DFT results

HSE06 run on C substituting for Hf near the a-HfO₂/a-SiO₂ interface, a-SiO₂ side, 0.1 Å from interface 2, site with 7 O nearest neighbors (remark: one site in one model; a metastable level; includes a wider rearrangement of the stack; not converged with the cell's size; this method missed its lab check; includes rebonding) finished: E − EV of amorphous HfO₂ for the vertical -3 → -4 transition = 5.96 eV, lattice relaxation energy following the vertical -3 → -4 transition = 1.75 eV, E − EV of amorphous HfO₂ for the vertical -4 → -3 transition = 2.35 eV, lattice relaxation energy following the vertical -4 → -3 transition = 1.86 eV, offset ΔQ of the potential energy minima in the configuration coordinate diagram, -3/-4 = 11.2 amu^½ Å